Simulation summary

HSE06 hybrid DFT run on FrCrSe₂, thin (112̄0)-oriented layer, about 8 Å thick (on the ordered crystal's own axes), with Na for the outermost Fr finished: net magnetic moment μ = 0.8 μB per atom
HISS run on corundum-type V2O3 (R-3c), (11-20) surface, 7.2 Å film (remark: doubtful) finished: computed bandgap = 2.0 eV [measured: bulk V2O3 (phase not stated): band gap = 0.66 eV (low-temperature insulating phase)]
GGA-PBEsol run on ordered Sr₀.₅Ca₀.₅Se₂ (P4/nbm, no. 125) finished: second-order elastic constant C44 = 28.07 GPa, Poisson's ratio (Voigt–Reuss–Hill average) = 0.256, polycrystalline longitudinal elastic wave velocity vl = 4.246 km s⁻¹, aggregate shear-wave velocity VS = 2.430 km s⁻¹, Debye characteristic temperature from elastic data = 274.4 K
r2SCAN meta-GGA run on ordered Mg₀.₂₅Hg₀.₅Zn₀.₂₅S (R3m, no. 160), Au replacing Zn (Au_Zn), 1 in 4 finished: lattice parameter along the a axis = 4.058 Å, lattice constant c = 39.75 Å, mean dopant–neighbour distance over the 4 closest atoms = 2.496 Å, per-atom volume change ΔV/V0 = 0.662 %